DFT results

The (001) surface of Ni [Fm-3m] (21.1 Å film) was studied in LDA (remark: doubtful), where its N(E$_F$) equals 1.873 states/eV per atom. Within r2SCAN, the (010) surface of HgPb2Sn [Cm] (5.1 Å film) is found to have a N(E$_F$) of 0.401 states/eV per atom. Within PBEsol, TaTiSi2 [Pmc21] (remark: doubtful) is found to have a N(E$_F$) of 0.457 states/eV per atom. Within revPBE, a slab model of the (111) surface of indium metal (around 9 angstroms thick, outermost indium swapped out for tin) (remark: doubtful) is found to have a N(E$_F$) of 0.688 states/eV per atom. Within PBE+D3(BJ), a sheet of NbSSe [P63mc] (2 layers) is found to have a N(E$_F$) of 0.983 states/eV per atom. Within PBE, ZrNb2 [Fmmm] is found to have a N(E$_F$) of 1.597 states/eV per atom and a Fermi velocity averaged over the Fermi surface of 3.991 10⁵ m/s. The (001) surface of NiCu [P4/nmm] (7.0 Å film) was studied in PBEsol, where its N(E$_F$) equals 1.337 states/eV per atom, its near-E$_F$ spin polarization equals -68.81 % and its largest local spin magnetic moment μ$_{spin}$ equals 0.445 μ_B. Within LDA, the (0001) surface of MnCo2 [P-3m1] (6.0 Å film) (remark: doubtful) is found to have a N(E$_F$) of 1.483 states/eV per atom. Within r2SCAN, the (010) surface of CsK4 [C2/m] (14.7 Å film) (remark: doubtful) is found to have a N(E$_F$) of 0.779 states/eV per atom. Within r2SCAN+D3(BJ)-ATM, SnCuO2 [P4mm] (remark: doubtful: it relaxed to a cell whose proportions differ from the given one's by over 8%) is found to have a N(E$_F$) of 0.214 states/eV per atom and a Fermi velocity averaged over the Fermi surface of 5.573 10⁵ m/s. The (110) surface of rock-salt TiN [Fm-3m] (4.5 Å film) was studied in PBE, where its N(E$_F$) equals 0.535 states/eV per atom. The (010) face of orthorhombic PtNiGeSi [No. 31] (10.8 Å thick film) was studied in WC, where its N(E$_F$) equals 0.345 states/eV per atom. orthorhombic cobalt monoboride [No. 62] was studied in PBE, where its N(E$_F$) equals 0.105 states/eV per atom. The (11$\bar{2}$0) face of hexagonal tungsten mononitride [No. 187] (8.6 Å thick film) was studied in r2SCAN, where its N(E$_F$) equals 0.399 states/eV per atom. Within PBE, a (11-20) film of NbSiC2 (about 8 Å thick) is found to have a N(E$_F$) of 0.262 states/eV per atom. Within PBE, the (110) face of tetragonal WGeSi [No. 107] (11.6 Å thick film) is found to have a N(E$_F$) of 0.698 states/eV per atom.